Computed values

| Compound | System | Theory | Remark | Result |
|---|---|---|---|---|
| amorphous SiO2 with 4.1 OH per nm² | etch step (*O)2Si(OH)2 + H2O(g) + H2O(g) → (*O)Si(OH)3 + *OH + H2O(g) (H2O breaking the Si-O back bond, with a second H2O as the proton's relay; once the site has reacted with 1 H2O), at the Si that starts bonded to O at 1.61, O at 1.63, O at 1.63 and O at 1.63 Å, whose 1.63 Å bond breaks, 1.45 nm² cell | transition-state theory on rev-vdW-DF2//r2SCAN+rVV10 | r2SCAN+rVV10 missed its lab check on barriers; a barrierless path may exist; one patch of a glass that a learned potential made; one site of one small amorphous model; the surface is metastable, as it has a lower form | log10 of the rate constant of crossing the barrier in s⁻¹ (from the adsorbed state, 25 °C) -10.4; log10 of the rate constant of crossing the barrier in s⁻¹ (from the adsorbed state, 250 °C) -0.7; log10 of the rate constant of crossing the barrier in s⁻¹ (from the adsorbed state, 600 °C) 4.5 |
| hydrogen-passivated silicon (110) surface outside the reaction site | reaction SiH3* + H* → SiH2* + H2(g) (elimination from an adsorbed fragment; the group's H leaves with the other site's H) at two bonded surface atoms (Ge-SiH3 and Ge-H), in-plane supercell area 1.25 nm² | transition-state theory on HSE06-D3(BJ)//r2SCAN+rVV10 with a ωB97M-V cluster correction | not checked against measurements; may be too high, as the path was followed without spin | log10 of the rate constant of crossing the barrier in s⁻¹ (400 °C) -6.4; log10 of the rate constant of crossing the barrier in s⁻¹ (600 °C) -2.0; log10 of the rate constant of crossing the barrier in s⁻¹ (800 °C) 0.8; log10 of the rate constant of crossing the barrier in s⁻¹ (1000 °C) 2.7 |
| hydrogen-passivated silicon (110) surface outside the reaction site | reaction P(SiH3)3(g) → P(SiH3)2* + SiH3* (dissociative adsorption) at two bonded surface atoms (bare Si and bare Si), in-plane supercell area 1.25 nm² | transition-state theory on HSE06-D3(BJ)//r2SCAN+rVV10 with a ωB97M-V cluster correction | r2SCAN+rVV10 missed its lab check on barriers | log10 of the rate constant of crossing the barrier in s⁻¹ (from the adsorbed state, 400 °C) 10.6; log10 of the rate constant of crossing the barrier in s⁻¹ (from the adsorbed state, 600 °C) 11.1; log10 of the rate constant of crossing the barrier in s⁻¹ (from the adsorbed state, 800 °C) 11.4; log10 of the rate constant of crossing the barrier in s⁻¹ (from the adsorbed state, 1000 °C) 11.6 |